Simulation summary

Calculations on InMg3N3 in P63/mmc, No. 194 with r2SCANh yield a theoretical band gap of 0.63 eV.